DFT results

r²SCAN predicts that CsLu(SeO4)2 (P-3, #147) has a theoretical direct gap Eg^dir of 4.90 eV. r²SCAN gives Ca2Mg3Ga4 (Cmce) a bare intraband plasma frequency ħω_p of 3.63 eV, a lowest bare plasma energy over all polarisations of 2.65 eV, an energy of the lowest-lying plasmon of 12.37 eV, a −Re(ε)/Im(ε) at a wavelength of 633 nm of 0.56, a fraction of incident sunlight absorbed by an opaque specimen of 31 % and a visible light transmission (VLT) through a 10 nm film of 21 %. r²SCAN predicts that Rb3RuOF5 (I4mm) has a number of electrons in occupied 2p states per F atom of 5.7 and a normalized first moment of the occupied F 2p projected density of states about the VBM of -4.85 eV. HSE predicts that SrAgF4 (C2/m, #12) has a theoretical bandgap energy of 3.1 eV.